{"formula": "rubidium lead trichloride", "sg": "R-3, #148", "xc": "r²SCAN+rVV10", "electron effective mass m* [m0]": 0.87}
{"formula": "La4Te3S4", "sg": "C2/m, #12", "xc": "r²SCAN+rVV10", "electron effective mass m* [m0]": 0.56}
{"formula": "CsIn2TiCl6", "sg": "C2/m, #12", "xc": "r²SCAN+U+rVV10", "electron effective mass m* [m0]": 23.00}
{"formula": "Ba2CuWO6", "sg": "C2/m, #12", "xc": "r²SCAN", "electron effective mass m* [m0]": 18.00}
{"formula": "SrLa2TiN4", "sg": "Cmcm, #63", "xc": "r²SCAN", "electron effective mass m* [m0]": 0.59}
{"formula": "C6H10O3N2·H2O", "sg": "P1, #1", "xc": "r²SCAN+rVV10", "electron effective mass m* [m0]": 2.60}
{"formula": "ZrVO4", "sg": "Cmmm, #65", "xc": "r²SCAN+U", "electron effective mass m* [m0]": 1.20}
{"formula": "CsKNbSe2S", "sg": "C2/m, #12", "xc": "r²SCAN+rVV10", "electron effective mass m* [m0]": 1.50}
{"formula": "KSr2MnBr8", "sg": "P2/m, #10", "xc": "r²SCAN+U+rVV10", "electron effective mass m* [m0]": 17.00}
{"formula": "Cu2HgSnTeSe3", "sg": "Cm, #8", "xc": "HSE06 + SOC", "electron effective mass m* [m0]": 0.06}
{"formula": "La3MoO7", "sg": "Cmcm", "xc": "r²SCAN+U", "electron effective mass m* [m0]": 1.20}
{"formula": "V3Si2O5(OH)4", "sg": "P31m, #157", "xc": "r²SCAN+U+rVV10", "electron effective mass m* [m0]": 0.55}
{"formula": "zinc molybdenum oxide", "sg": "C2/c, #15", "xc": "r²SCAN+rVV10", "electron effective mass m* [m0]": 3.30}
{"formula": "CsEuBi", "sg": "P4/nmm, #129", "xc": "r²SCAN+rVV10", "electron effective mass m* [m0]": 0.39}
{"formula": "sodium iodate", "sg": "P6_3, #173", "xc": "r²SCAN", "electron effective mass m* [m0]": 1.50}
{"formula": "Eu3YV4O16", "sg": "C222", "xc": "r²SCAN", "electron effective mass m* [m0]": 49.00}
{"formula": "BaMg2(PO4)2", "sg": "P-3", "xc": "r²SCAN", "electron effective mass m* [m0]": 0.54}
{"formula": "Ra2HIO6", "sg": "Cm, #8", "xc": "r²SCAN", "electron effective mass m* [m0]": 0.57}
{"formula": "ZrV(PO4)3", "sg": "R3c, #161", "xc": "r²SCAN", "electron effective mass m* [m0]": 5.30}
{"formula": "NaGeVSe3", "sg": "P21/m", "xc": "r²SCAN+rVV10", "electron effective mass m* [m0]": 5.10}
{"formula": "Na2LiI3", "sg": "Immm", "xc": "r²SCAN+rVV10", "electron effective mass m* [m0]": 0.29}
{"formula": "RbTl(BF4)2", "sg": "R-3m", "xc": "r²SCAN", "electron effective mass m* [m0]": 0.91}
{"formula": "C7H7BrOS", "sg": "P212121", "xc": "r²SCAN+rVV10", "electron effective mass m* [m0]": 4.10}
{"formula": "Ca2NiRhO6", "sg": "P21/c", "xc": "r²SCAN+U", "electron effective mass m* [m0]": 4.20}
{"formula": "C13H18N2O2S", "sg": "P-1", "xc": "r²SCAN+rVV10", "electron effective mass m* [m0]": 4.30}
{"formula": "CaPS4", "sg": "P-1, #2", "xc": "r²SCAN+rVV10", "electron effective mass m* [m0]": 1.90}
{"formula": "BiSc2RuO8", "sg": "Cmmm, #65", "xc": "r²SCAN", "electron effective mass m* [m0]": 4.90}
{"formula": "AgZnF6", "sg": "R-3, #148", "xc": "r²SCAN", "electron effective mass m* [m0]": 3.30}
{"formula": "Sr4SnSe5", "sg": "I4", "xc": "r²SCAN+rVV10", "electron effective mass m* [m0]": 0.37}
{"formula": "titanium(III) chloride", "sg": "C2/m, #12", "xc": "r²SCAN+U+rVV10", "electron effective mass m* [m0]": 12.00}
{"formula": "NaGaGe", "sg": "P6_3/mmc, #194", "xc": "r²SCAN", "electron effective mass m* [m0]": 0.44}
{"formula": "Sr3Th2ZrP6", "sg": "C2/m, #12", "xc": "r²SCAN+rVV10", "electron effective mass m* [m0]": 0.26}